Calculated properties

| crystal | space group | system | functional | remark | result |
|---|---|---|---|---|---|
| CdAg2SiSe3S | Cm, no. 8 | F replacing Se (F_Se), site 2a at 0.67 0 0.24 | HSE | - | transition level ε(0/+) measured from the VBM 1.49 eV; transition level ε(0/+) measured down from the CBM 0.02 eV |
| spinel indium zinc sulfide | - | S vacancy (V_S) | r2SCAN with HSE06 band edges | further charges may be stable | transition level ε(0/2+) measured from the VBM 1.82 eV; transition level ε(0/2+) measured down from the CBM 0.54 eV |
| BaAl2(P2O7)2 | P-1 | C on O's site, site 2i at 0.23 0.64 0.98 | HSE | - | transition level ε(2−/−) measured from the VBM 5.95 eV; transition level ε(2−/−) measured down from the CBM 1.53 eV |
| Pb6B10O21 | P-1 | Cl on O's site, site 2i at 0.45 0.78 0.47 | HSE | further charges may be stable | transition level ε(0/+) measured from the VBM 3.54 eV; transition level ε(0/+) measured down from the CBM 0.82 eV; transition level ε(−/0) measured from the VBM 3.70 eV; transition level ε(−/0) measured down from the CBM 0.66 eV |
| Ba3AlB3O9 | R-3, no. 148 | H interstitial defect (H_i) | HSE | - | transition level ε(−/+) measured from the VBM 3.49 eV; transition level ε(−/+) measured down from the CBM 2.85 eV |
| powellite (calcium molybdenum oxide) | - | C replacing O (C_O) | HSE | further charges may be stable | transition level ε(0/+) measured from the VBM 3.22 eV; transition level ε(0/+) measured down from the CBM 1.85 eV; transition level ε(2−/0) measured from the VBM 3.80 eV; transition level ε(2−/0) measured down from the CBM 1.26 eV |
| RhAs2 (rhodium diarsenide) | P2_1/c, no. 14 | O replacing As (O_As), site 4e at 0.16 0.13 0.82 | DD-RSH-CAM | - | transition level ε(−/0) measured from the VBM 0.00 eV; transition level ε(−/0) measured down from the CBM 0.50 eV |
| Pb4O8BP | P2_1/c, no. 14 | Cl replacing O (Cl_O), site 4e at 0.21 0.72 0.16 | HSE | further charges may be stable | transition level ε(−/+) measured from the VBM 2.89 eV; transition level ε(−/+) measured down from the CBM 1.02 eV |